K2NaAsBr2Cl4 in I4/mmm; DD-r2SCANH; calculated energy band gap: 4.87 eV
CaAg3Ga2 in P6/mmm; PBEsol; atomic volume: 19.3 Å^3/atom
SrGeBr6 in Fm-3m; LDA (remark: doubtful: the gap is so narrow that the bands may be crossed or inverted); calculated energy band gap: 0.08 eV
ordered Ga0.8Al0.2P0.2As0.8 in R3m; HSE06; calculated minimum direct band gap: 1.536 eV
FePt3B2 in Fmm2, in the FeNi3B2 lattice; HSE06; net magnetic moment μ: 0.43 μB/atom
BaCaMg in I4mm, +2% biaxial strain parallel to (110); r2SCAN (remark: without LO-TO splitting); top zone-centre optical mode: 183 cm^-1
TiTaMnIr in F-43m; rMS-RPBEl; electronic density of states near the Fermi level (within about 0.2 eV): 0.881 states/eV per atom; mean magnitude of the group velocity on the Fermi surface: 3.111 10⁵ m/s; largest single-site spin moment (m_max): 0.000 Bohr magnetons
Na2BaSiTe4 in I-42m; PBEsol; formation enthalpy: -0.83 eV/atom
ordered CaBr3.5Cl0.5 in P1; PET-MAD-S 1.6 (machine-learned potential); bulk modulus: 17 GPa
ordered Cd0.6Zn0.4Se0.4Te0.6 in Imm2; SevenNet-0 (machine-learned potential) (remark: without LO-TO splitting); top zone-centre optical mode: 178 cm^-1
HfPd2Cu in P4/mmm; PBEsol; formation enthalpy: -0.51 eV/atom
Mo2PtCu in Pmm2; PBEsol; ρ(300 K): 21.4 micro-ohm cm